First-principles data

LiTaTe₂ (P6₃/mmc, hexagonal)
functional: DFT (PBEsol)
elastic Debye temperature: 248.5 K

K₂GeBr₄ (I4/mmm, tetragonal)
functional: DFT (PBEsol)
elastic Debye temperature: 160.2 K

Ti3In5 (Cmmm)
functional: r2SCAN meta-GGA
elastic Debye temperature: 320.4 K

CaPd3Ge (Imma)
functional: DFT (PBEsol)
elastic Debye temperature: 259.0 K

BeCdHgTe₃ (Cm, monoclinic)
functional: HSE06 hybrid DFT
elastic Debye temperature: 191.5 K

SrO (P63/mmc)
functional: rigid-ion Morse (force field)
elastic Debye temperature: 222.3 K
experiment: SrO (rock salt, Fm-3m): Debye temperature 437.8 K (298 K, from elastic constants, Hill average of single-crystal elastic constants, ultrasonic pulse)

CaZn₂Ga (R3̄m, rhombohedral), at the lattice parameters of CaCu₂Ga
functional: HSE06 hybrid DFT
elastic Debye temperature: 284.3 K

Ta₃Al (P4/mmm, tetragonal), at the lattice parameters of V₃Al
functional: DFT (PBEsol)
elastic Debye temperature: 392.9 K